Sn2Sr2SeS3 (#8) by HSE => mixing enthalpy with respect to Cm SrSnS2 and Cm SrSnSe2 -5.703 meV/atom